reaction Zr(MeCp)2* + H* → Zr(MeCp)* + MeCpH* on Al-terminated D023-ZrAl3(110), MeCpH: 1-methylcyclopentadiene by optB88-vdW//rev-vdW-DF2 (remark: this method puts whole depositions too far uphill) -> reaction energy (each species adsorbed separately) -0.16 eV
theta-Al₂O₃ (C2/m), defect pair of a Si substitutional on Al and a Si substitutional on Al, most stable geometry for each charge state by DD-r2SCAN (remark: not checked against measurements) -> lowest principal value of the elastic dipole (positive if it expands the crystal) (charge -2, Fermi level at the valence band top) 11.9 eV, middle principal value of the elastic dipole (positive if it expands the crystal) (charge -2, Fermi level at the valence band top) 11.9 eV, highest principal value of the elastic dipole (positive if it expands the crystal) (charge -2, Fermi level at the valence band top) 39.7 eV
β-Si₃N₄(0001) surface with 6.0 NH₂ and 6.0 NH groups per nm², N atom (in a molecule with no bond to the surface; bonded to C and W; one of 2 alike) of intact adsorbed W(NtBu)2(NMe2)2, adsorbed at a surface density of 0.67 × 10¹⁴ per cm² by PBEsol ΔSCF on r2SCAN+rVV10 geometries (remark: its lab check passed, but had no case like this) -> core-level N 1s binding energy (from the vacuum level of the adsorbate-free surface, calibrated to one measured line) 401.51 eV, core-level N 1s binding-energy shift (relative to the substrate's own line) 0.96 eV
zinc-blende CdTe, Cl substitutional on Te, most stable geometry for each charge state by DFT-HSE06 (remark: energies and stresses disagree on it; not checked against measurements) -> relaxation volume (charge +1, Fermi level at the valence band top) 0.3 Å³, relaxation volume (charge +1, Fermi level at the conduction band bottom) 14.1 Å³
TiSi2 (Cmcm), free-standing 1.14 nm thick (110) film, 20 atomic layers, both faces Si-terminated and cut 0.40 Å above the next Si layer, 300 K, current along [001] by PBEsol on rescaled r2SCAN geometries (remark: not checked against measurements) -> ballistic conductance per width 3.89 G₀/nm, ballistic conductance per cross-sectional area 0.267 ×10¹⁵ S/m², ratio to the bulk's ballistic conductance per area 0.696, ratio to the bulk's conductivity (at the same constant relaxation time) 0.356
bixbyite Sc₂O₃, Pt interstitial by DFT-r2SCAN -> distance from the Pt atom to its nearest neighbour, O (charge +4) 2.03 Å, distance from the Pt atom to its nearest neighbour, O (charge +2) 2.00 Å, distance from the Pt atom to its nearest neighbour, O (charge 0) 2.00 Å
formation of [WO₃(C₂H₄NO₂)₂]²⁻ from [WO₃(C₂H₄NO₂)(OH)]²⁻ and C₂H₅NO₂ in aqueous solution with release of H₂O, ligand, in any protonation state: glycinate by ωB97M-V/SMD//B3LYP-D4 with no outer waters (remark: not checked against measurements, and ωB97M-V/SMD's mean absolute error on binding constants is 9.3 log units) -> log10 of the equilibrium constant at 25 °C 3.2, standard Gibbs energy of reaction at 25 °C -18.3 kJ/mol
ML MoS₂, one impact of a neutral 25 eV Ne atom, normal incidence, impact line 1.44 Å from one top S atom and 1.89 Å from another top S atom, slab at 0 K by PBEsol molecular dynamics (remark: not checked against measurements; one trajectory, not a mean) -> greatest recoil energy of any of the slab's atoms 2.29 eV
hexagonal La₂O₃(0001), initially bare, with 0.8 O per nm² each replaced by 2 Cl, reaction O(surface) + 2 HCl(g) → 2 Cl(surface) + H2O(g), in-plane supercell area: 1.20 nm2 by RPBE//r2SCAN+rVV10 (remark: not checked against measurements) -> mean reaction energy (from zero up to this coverage) -1.76 eV
wurtzite AlN, Ir substitutional on Al, spin magnetic moments of 1 and 2 μB in charge states +1 and 0, respectively by DD-r2SCAN (remark: such values missed their lab check) -> vertical emission energy if radiative (electron capture at charge +1) 3.19 eV, vertical photoionization energy (electron release from charge 0) 4.68 eV, vertical emission energy if radiative (hole capture at charge 0) 1.97 eV, vertical photoionization energy (hole release from charge +1) 3.46 eV
otherwise H-covered Si(110), band of the bend of GeH bonded to three Si (2 modes per cell) at the reacting site before the step Cl* + H* → HCl(g) (at two top atoms that face each other across a trough (Ge-Cl and Ge-H)), 1.3 nm² cell by r2SCAN+rVV10 (remark: not checked against measurements) -> infrared intensity (per cell, field normal to the surface) 1.1 km/mol
free-standing 6-cation-layer film of hexagonal P-3m1 La₂O₃ with (0001) faces, clean 2×2 slab cell, 1 Lu replacing La per 53 Å² cell, dopants one cation layer below the surface, indices w.r.t. the 3.9 × 3.9 × 6.1 Å cell by r2SCAN+rVV10 (remark: not checked against measurements; the k-mesh can miss a band edge; 4f levels left out) -> ionisation energy (face near the dopants) 5.55 eV, ionisation energy (far face) 5.49 eV, electron affinity (face near the dopants) 1.41 eV, electron affinity (far face) 1.36 eV, computed band gap (counting any surface states) 4.13 eV
amorphous oxide with a metal composition of In:Ga:Zn = 2:1:1, O atom (neighbours Ga at 1.82 Å (which has 4 O), Zn at 1.92 Å (4 O), In at 2.06 Å (5 O)), quenched, defect-free, sample ID 7, 1 eV broadening applied, energy calibrant: measured ZnO peak by LAK with a full core hole on r2SCAN geometries (remark: not checked against measurements; a learned potential made the glass) -> peak cross-section of the O K-edge absorption (1st of 4 peaks) 1.26 Mb, peak cross-section of the O K-edge absorption (2nd of 4 peaks) 0.99 Mb, peak cross-section of the O K-edge absorption (3rd of 4 peaks) 0.54 Mb, peak cross-section of the O K-edge absorption (4th of 4 peaks) 0.37 Mb
diamond-cubic Ge, defect pair of an O interstitial and a substitutional Sb dopant, at the measured lattice, charge +1, C1 symmetry, local vibrational mode: the 2nd highest of 2 by RPBE -> harmonic wavenumber (64-site cell, one k-point) 429 cm-1
(101) face of α-cristobalite (SiO₂) bearing 4.9 single silanols (≡Si–OH) per square nanometre, reaction O-WF5* + glycol → O-WF4(OCH2CH2OH)* + HF (co-reactant's ligand exchange; following O-H* + WF6 → O-WF5* + HF; the grafted W is bonded to one O of the surface), computational cell spanning 1.63 nm^2 by r2SCAN+rVV10 (remark: this method missed its lab check on barriers) -> activation barrier (from the adsorbed state) 0.70 eV, transition-state energy (relative to the separated reactants) -0.40 eV, reverse barrier (from the adsorbed products) 0.70 eV
ferroelectric o-phase (Pca21) Hf₀.₅Zr₀.₅O₂ (001) layer between two grounded O-terminated IrO₂ (100) contacts, 8 cation planes thick, ordered alloy, rutile IrO2 strained to fit the film, abrupt single-domain model, polarization counted from cubic fluorite, with 1/2 O removed and 1/2 F added for each outermost cation at its top interface by PBEsol on r2SCAN+rVV10 geometries (remark: not checked against measurements; an electrode reconstructed) -> difference between the polarities in the two interfaces' mean electron barrier (polarized up minus down) 0.56 eV, energy difference between the polarities (polarized up minus down) 0.29 J/m²
amorphous GaZnO_x (Ga/Zn = 1/1), Zn atom (bonded to 4 O; 3.88 Å from the defect) at an O vacancy with one H 2.2 Å away (charge -1; as H on metal; the missing O was bonded to 1 Ga and 3 Zn; the metals nearest to the vacant site are Zn at 1.5 Å, Zn at 1.9 Å, Zn at 2.1 Å, Ga at 2.3 Å and Ga at 3.4 Å) by DFT-r2SCAN (remark: not checked against measurements; a learned potential made the glass; the structure isn't a minimum in HSE06; metals trap two of the electrons; without the cell's charged background, about 0.2 eV higher per unit of positive charge; with the core hole its sign may differ) -> initial-state Zn 1s binding-energy shift (relative to its element's mean in the defect-free film) -0.52 eV, initial-state Zn 1s binding-energy shift (relative to the same atom without the defect) -0.29 eV
HfO₂ (Pca2₁), defect pair of a Ti substitutional on Hf and a Mg substitutional on Hf, defect charge -1, electron spin 1/2, point symmetry ~C1 by r2SCAN on HSE06 geometries (remark: this charge is never the stable one; the electron may be partly the host's own) -> net spin on all the Hf atoms -0.03 electrons, net spin on all the Mg atoms -0.01 electrons, net spin on all the O atoms 1.03 electrons, net spin on all the Ti atoms 0.00 electrons
amorphous InGaO_x (In/Ga = 1/1), O atom (neighbours Ga at 1.93 Å (which has 5 O), In at 2.05 Å (5 O), In at 2.17 Å (6 O)), quenched, defect-free, sample ID 7, 1 eV broadening applied, energy calibrant: measured ZnO peak by LAK with a full core hole on r2SCAN geometries (remark: such values missed their lab check; a learned potential made the glass) -> onset of the O K-edge absorption (where the cross-section reaches 0.25 Mb) 531.10 eV, centroid of the O K-edge absorption (over 528 to 548 eV) 538.39 eV, peak energy of the O K-edge absorption (1st of 3 peaks) 532.9 eV, peak energy of the O K-edge absorption (2nd of 3 peaks) 537.5 eV, peak energy of the O K-edge absorption (3rd of 3 peaks) 546.0 eV
the gas-phase protolysis TiCl3I + HI → TiCl2I2 + HCl by r2SCAN-D4//ωB97X-D3(BJ) (remark: the same calculation in ωB97M-V missed its lab check on activation energies) -> activation enthalpy at 298 K (from separated reactants, singlet path) 49.1 kJ/mol
conversion of surface-bound CH₃CH₂OH to surface-bound CH₂CH₂OH and one H adatom on Ir(111) with acac preadsorbed at an areal density of 3.1 nm⁻², 1.61 nm² cell, acac: acetylacetonate by harmonic transition-state theory on rev-vdW-DF2 (remark: this method missed its lab check on clean surfaces' barriers; the layer has a lower arrangement that the search missed; the layer rearranges into a higher form than its reference, and a lower one may exist; the search may have missed a lower arrangement of the layer) -> log10 of the forward rate constant in s⁻¹ (200 °C) 1.6, log10 of the forward rate constant in s⁻¹ (300 °C) 3.4, log10 of the forward rate constant in s⁻¹ (400 °C) 4.7, log10 of the reaction probability per collision from the gas (300 °C, if the layer doesn't block it) -10.9
gas-phase Al(N(CH₃)₂)3 + H -> Al(CH₃NCH₂)(N(CH₃)₂)2 + H₂ by transition-state theory with Eckart tunneling on ωB97M-V//ωB97X-D3(BJ) -> log10 of the rate constant in cm³ molecule⁻¹ s⁻¹ (100 °C, high-pressure limit) -11.9, log10 of the rate constant in cm³ molecule⁻¹ s⁻¹ (200 °C, high-pressure limit) -11.6, log10 of the rate constant in cm³ molecule⁻¹ s⁻¹ (300 °C, high-pressure limit) -11.3, log10 of the rate constant in cm³ molecule⁻¹ s⁻¹ (400 °C, high-pressure limit) -11.0
hydroxylated bixbyite In2O3(111), with 3.4 bridging OH per nm², reaction O-Ga(NMe2)2* + H2O → O-Ga(NMe2)(OH)* + HNMe2 (co-reactant's ligand exchange; following O-H* + Ga(NMe2)3 → O-Ga(NMe2)2* + HNMe2; the grafted Ga is bonded to two O of the surface), 1.78 nm² cell by RPBE//r2SCAN+rVV10 (remark: r2SCAN+rVV10 missed its lab check on barriers; a higher saddle may lie on the way; the barrier may be largely the molecule's release from another site) -> activation barrier (from the adsorbed state) 1.42 eV, transition-state energy (relative to the separated reactants) 0.83 eV, reverse barrier (from the adsorbed products) 1.01 eV
H_i near the SiO₂/Si(001) interface at a biaxial strain of ε = +1.5%, 1.2 Å deep in the amorphous SiO₂ measured from interface #1, number of bonds: 1 to Si for charge +1 e, 1 to H for charge -1 e by DFT-HSE06 (remark: one site in one model; one charge is only metastable; includes a wider rearrangement of the stack; its rebonding leaves an atom further out short of a bond; the defect moves or rebonds away from this site; not converged with the cell's size; its depth differs with its charge; this method missed its lab check; includes rebonding) -> mass-weighted displacement ΔQ between the charge states (+1/-1) 11.9 amu^½ Å